Computed values

Cl6CsFr2I3 [C2/m] was studied in MS0 (remark: doubtful), where its hole eff. mass (directional harmonic avg.) equals 1.725 m0. ordered MoS0.5Se0.5Te [R3m] was studied in r2SCAN+rVV10+SOC, where its hole eff. mass (directional harmonic avg.) equals 1.064 m0.